Simulation summary

r²SCAN+SOC gives a neutral Ag-on-Se antisite in Y4AgSeS2 (P2/m) (32-atom cell) a DOS within ~0.4 eV of EF of 0.514 states/eV per atom.
HISS predicts that MoAl5 (P6322) has a DOS within ~0.4 eV of EF of 0.134 states/eV per atom.